Simulation summary

At the HSEsol level, Cs16Ag7Bi8InBr48 [#148] shows a volume of 35.5 Å³ per atom.
At the r²SCAN+rVV10 level, a (1 1 1)-oriented surface of InCl [#63] shows a surface energy of 0.20 J/m².
At the r²SCAN+rVV10 level, LiMg2AlTe4 [#121] shows a density of 3.89 g/cm³, an energy above competing phases of 4 meV/atom and a cohesive energy of 3.30 eV/atom.
According to r²SCAN+rVV10, Sn2Ta2O7 [#227] has a shear modulus of 93 GPa and a Young's modulus of 236 GPa.
According to HSE06 with spin-orbit coupling where it matters, at 300 K, HgW2Se2S2 [P-3m1] (carriers: both) has a density-of-states mass of the electrons in HSE06 of 1.07 mₑ and a density-of-states mass of the holes in HSE06 of 1.05 mₑ.
At the r2SCAN level, W3Cl2F14 [#2] shows an electronic permittivity by r2SCAN of 2.55.
At the r²SCAN+rVV10 level, a (1 1 0)-oriented surface of BaGeP2 [#122] shows an ionization potential of 4.01 eV.
At the derived from HSE06, and from the study of doping limits (r²SCAN+rVV10, against HSE06's band edges) level, GeSb2Te4 [#160] shows a span between the two doping limits of -0.08 eV.